DFT results

formula; case; theory; isotropic ¹⁴N hyperfine coupling a [MHz]; axial ¹⁴N hyperfine coupling b (A∥ = a + 2b) [MHz]; quadrupole coupling eQVzz/h of ¹⁴N [MHz]; field-gradient asymmetry η; net spin on the atom (in its Voronoi cell) [electrons]; net s spin on the atom (in its PAW sphere) [electrons]
beta-Si3N4; O–O complex (O_i–O_i), charge -1, spin 1/2, about C1 symmetry, nucleus: N with 1 N at 1.36 Å and 2 Si at 1.71 to 2.14 Å, part of the defect and with the most spin; DFT-HSE06; 43.8; 38.4; -4.64; 0.40; 0.684; 0.024